Formula, Symmetry, Case, Functional, Result
C4 Nb1 Ta2 W1, "P4mm, #99", -, r²SCAN, unit cell dimension a 3.143 Å; length of lattice vector c 8.865 Å; density ρ 13.02 g/cc; average nearest-neighbor distance ⟨d_NN⟩ 2.199 Å; minimum nearest-neighbour distance 2.183 Å
L11 AuCu, -, "Ni_Au defect, 1 in 16", optPBE-vdW, DOS near E_F (about ±0.4 eV) 0.334 states/eV per atom